Computed values

At the r2SCAN level, a neutral V vacancy (3-fold site) in V4C2Si (Cmcm) (42-atom cell) shows an avg. 1NN radial relaxation around the defect (+ outward, − inward) of 0.029 Å and a maximum change in position of a host atom of 0.231 Å.
According to r2SCAN, a neutral vacancy on the Pt sublattice in LaPt2Al3 intermetallic (P6/mmm, No. 191) (36-site supercell) has an avg. 1NN radial relaxation around the defect (+ outward, − inward) of 0.010 Å and a maximum change in position of a host atom of 0.078 Å.